DFT results

Within LDA, 4H hexagonal elemental silver (-1% (0001) biaxial strain) (remark: doubtful) is found to have an energy relative to the unstrained cell of 2.000 meV/atom.